Calculated properties

Random substitution of carbon by chlorine in WC in P-6m2 (5.9 per 100 lattice sites, or 12% of the C sites) was studied in PBEsol, where its RMS atomic displacement from lattice sites equals 0.07 angstrom and its largest principal strain against the perfect crystal at equal volume (in any cell, uncertain by up to 2 points) equals 0.2 %.
Random substitution of zirconium by aluminum in Al3Zr in I4/mmm (D023 structure, 12.0 per 100 lattice sites, or 48% of the Zr sites) was studied in PBEsol, where its RMS atomic displacement from lattice sites equals 0.09 angstrom and its largest principal strain against the perfect crystal at equal volume (in any cell, uncertain by up to 2 points) equals 2.9 %.
Within PBEsol, random substitution of aluminum by nickel in Al3Ni in Pnma (6.2 per 100 lattice sites, or 8% of the Al sites) (remark: the lattice partly rebuilt itself on relaxing; a cell changed shape, which a film might not allow) is found to have an RMS atomic displacement from lattice sites of 0.31 angstrom and a largest principal strain against the perfect crystal at equal volume (in any cell, uncertain by up to 2 points) of 12.1 %.
Within PBEsol, disorder due to antisite defects in Ru2Al3 in I4/mmm (long-range order parameter 0.50, where 1 is ordered and 0 random) (remark: a cell changed shape, which a film might not allow) is found to have an RMS atomic displacement from lattice sites of 0.33 angstrom and a largest principal strain against the perfect crystal at equal volume (in any cell, uncertain by up to 2 points) of 5.4 %.
Within PBEsol, randomly placed interstitial O atoms in ZrSi2 in Cmcm (2.9 per 100 lattice sites) is found to have an RMS atomic displacement from lattice sites of 0.10 angstrom, a largest principal strain against the perfect crystal at equal volume (in any cell, uncertain by up to 2 points) of 0.9 %, a mean coordination number (CN) of an interstitial with Si atoms of 2.8 and a mean coordination number (CN) of an interstitial with Zr atoms of 2.
Os lattice sites left vacant at random in OsAl in Pm-3m (6.1 per 100 lattice sites, or 12% of the Os sites) was studied in PBEsol, where its RMS atomic displacement from lattice sites equals 0.07 angstrom and its largest principal strain against the perfect crystal at equal volume (in any cell, uncertain by up to 2 points) equals 0.2 %.
Randomly placed interstitial C atoms in TiSi2 in Fddd (6.2 per 100 lattice sites) was studied in PBEsol (remark: a cell changed shape, which a film might not allow), where its RMS atomic displacement from lattice sites equals 0.16 angstrom, its largest principal strain against the perfect crystal at equal volume (in any cell, uncertain by up to 2 points) equals 3.1 %, its mean coordination number (CN) of an interstitial with Si atoms equals 3.9 and its mean coordination number (CN) of an interstitial with Ti atoms equals 0.4.
Randomly located boron interstitial defects (B_i) in Mo in Im-3m (12.0 per 100 lattice sites) was studied in PBEsol, where its RMS atomic displacement from lattice sites equals 0.25 angstrom, its largest principal strain against the perfect crystal at equal volume (in any cell, uncertain by up to 2 points) equals 1.8 % and its mean coordination number (CN) of an interstitial with Mo atoms equals 6.